DFT results

formula; symmetry; case; functional; absorption edge at α = 10 μm⁻¹ [eV]; optical reflectivity at a wavelength of 589 nm [%]; refractive index n (λ = 589 nm); optical extinction coefficient at a wavelength of 589 nm; refractive index n (λ = 193 nm); optical extinction coefficient at a wavelength of 193 nm
CdSnTe₄Zn₂; I4̄, no. 82; -; r²SCAN; 1.623; 27.91; 2.936; 0.894; 1.302; 2.054
monoclinic Ba₂BiO₆Ta; -; -; HSE06; 4.277; 13.80; 2.182; 0.000; 2.642; 1.095
Ag4TeSeS6; P1; -; GAM; 2.373; 26.43; 3.105; 0.174; 2.138; 1.095
As₄Mg₂SiSn; I4̄, no. 82; biaxially strained by +1% in the (100) plane; mTASK; 2.776; 24.46; 2.957; 0.000; 2.068; 2.101
O₆Pb₂WZn; I4/m, no. 87; -; HSE06; 3.886; 19.87; 2.609; 0.000; 2.068; 1.552
CaO₂Sn; Pmmn, no. 59; -; mBEEF; 0.876; 9.186; 1.841; 0.194; 1.802; 1.306
HgLi₂SSe₃Si; Cm, no. 8; -; PBEsol; 2.219; 28.21; 3.234; 0.303; 2.503; 1.535
CaHfO₆Pb₂; F4̄3m, no. 216; -; PBEsol; 3.559; 19.32; 2.569; 0.000; 1.942; 1.402